First-principles data

Calculations on NdScAs (I4/mmm, no. 139) with SevenNet-l3i5 (machine-learned potential) yield an elastic stiffness constant C44 of 29.59 GPa, a Poisson's ratio (Voigt–Reuss–Hill average) of 0.296, a speed of sound (longitudinal, polycrystalline) of 4.288 km/s, a S-wave velocity of the polycrystalline material of 2.307 km/s and a Debye temperature from elastic constants of 266.5 K.